Calculated properties

Measurements on AlAs (zincblende, F-43m) find an electron affinity of 3.5 eV (298 K). r²SCAN gives the (1 1 0) facet of zinc blende AlAs (12.2 Å thick layer) an electron affinity of 4.24 eV.
HSE gives a nanosheet of WSe₂ an electron affinity of 3.24 eV.
r²SCAN gives the (10-10) surface of Sn3SeTe2 [P-3m1] (15.1 Å film) an electron affinity of 4.05 eV.
HSE06@PBE predicts that the (112̄0) facet of ordered CdSe₀.₅Te₀.₅ [P3m1, #156] (4.4 Å thick layer) has an electron affinity of 3.23 eV.
When ZnS (phase not stated) is measured, the electron affinity is 3.8 eV. PBE+D3(BJ) gives the (10-10) surface of wurtzite ZnS [P63mc] (6.6 Å film) an electron affinity of 3.52 eV.
GGA-PBE gives a (100) slab of SnO₂ (roughly 7 angstroms thick) an electron affinity of 6.44 eV.
GGA-PBEsol predicts that the (010) surface of ScAlN2 [Pmmn] (8.7 Å film) has an electron affinity of 3.00 eV.
Experiment gives SiO2 (amorphous) an electron affinity of 0.9 eV (298 K). GGA-PBEsol predicts that the (0001) facet of alpha-quartz SiO₂ [P3₁21, #152] (7.4 Å thick layer) has an electron affinity of 4.93 eV.
LDA gives the (10-11) surface of akimotoite (MgSiO3) [R-3] (15.6 Å film) an electron affinity of 2.36 eV.
In experiments on TlI (Cmcm), the electron affinity is 3 eV. LDA gives a nanosheet of orthorhombic TlI (4-layer slab) an electron affinity of 3.39 eV.
PBE0@PBE gives the (1 0 0) facet of GeSi₅ [Imm2, #44] (H-terminated 3.9 Å slab) an electron affinity of 2.27 eV.
r²SCAN gives a nanosheet of Al₅GaSe₆ (remark: doubtful) an electron affinity of 3.59 eV.
LDA predicts that a sheet of W2Te3S [Cm] (1 layer) has an electron affinity of 3.96 eV.
GGA-PBE gives the (0 0 1) facet of open-framework Si (Si24) [Cmcm, #63] (H-terminated 6.4 Å slab) an electron affinity of 3.80 eV.
Experiment gives MgO (Fm-3m) an electron affinity of 0.85 eV. GGA-PBEsol gives the (1 1 0) facet of MgO [Fm3̄m, #225] (22.5 Å thick layer) an electron affinity of 2.64 eV.
HSE06@PBE predicts that the (11-20) surface of InAlPAs [R3m] (4.1 Å film) has an electron affinity of 3.38 eV.
GGA-PBEsol predicts that a nanosheet of MoSeTe (remark: doubtful) has an electron affinity of 4.13 eV.
r²SCAN predicts that a nanosheet of Bi₄Sb₂STe₈ [C2/m, #12] (2-layer slab) has an electron affinity of 4.45 eV.
PW91 predicts that the (110) surface of Zn3SO2 [Cmc21] (15.5 Å film) has an electron affinity of 4.91 eV.
rev-vdW-DF2 gives a nanosheet of BP [P6₃/mmc, #194] (3-layer slab) an electron affinity of 5.14 eV.
r²SCAN gives the (112̄0) facet of ordered Cd₀.₅Hg₀.₅S₀.₅Se₀.₅ [R3m, #160] (8.5 Å thick layer) an electron affinity of 4.54 eV.
GGA-PBEsol gives the (0 0 1) facet of CaC2-type BaO₂ (6.9 Å thick layer) an electron affinity of 2.12 eV.
PBE+D3(BJ) gives the (0001) facet of CaMg₂Sb₂ [P3̄m1, #164] (14.9 Å thick layer) an electron affinity of 2.72 eV.
LDA predicts that a nanosheet of ordered AlTe₀.₅Se₀.₅ has an electron affinity of 4.03 eV.
HSE06@PBE predicts that a nanosheet of LaBiO₂I₂ [P4mm, #99] (3-layer slab) (remark: doubtful) has an electron affinity of 5.42 eV.
LDA predicts that a nanosheet of 6H-CdI₂ [P3̄m1, #164] (2-layer slab) has an electron affinity of 4.15 eV.
PBE+D3(BJ) gives the (0 1 0) facet of Ga₃P₂As [Cm, #8] (11.7 Å thick layer) an electron affinity of 4.13 eV.
WC gives the (112̄0) facet of ordered Hg₀.₂₅Mg₀.₇₅S₀.₅Te₀.₅ [P3m1, #156] (4.3 Å thick layer) an electron affinity of 3.17 eV.
r²SCAN predicts that the (110) surface of CaH2 [Fm-3m] (17.1 Å film) has an electron affinity of 2.06 eV.
optB86b-vdW gives the (0 0 1) facet of orthorhombic CaBr₂ (8.6 Å thick layer) an electron affinity of 2.54 eV.
r²SCAN gives the (11-20) surface of CdZnO2 [P3m1] (10.1 Å film) an electron affinity of 4.82 eV.
GGA-PBEsol gives the (11-20) surface of MgCdS2 [P3m1] (6.1 Å film) an electron affinity of 3.64 eV.